Computed values

Compound & Symmetry & Method & Energy of mixing from BaPtTe and SrPtTe in the P63/mmc structure [meV/atom] \\
\hline
Ba3SrPt4Te4 & C2/m & HSE & 4.296 \\
orthorhombic ordered Ba$_{0.5}$Sr$_{0.5}$PtTe & Imm2 & HSE & 8.532 \\